Computed values

Formula  Symmetry  Case  Functional  Remark  Equilibrium activation energy of diffusion by Al vacancies, from its most stable site (Au-rich) [eV]  Equilibrium activation energy of diffusion by Al vacancies, from its most stable site (Al-rich) [eV]
purple gold  Fm-3m, cubic  dissolved Ti, element-rich limits at μi = μi(pure element) or where a vacancy formation energy reaches zero, other compounds neglected  RPBE on r²SCAN geometries  the same calculation in r2SCAN missed its lab check  1.74  2.37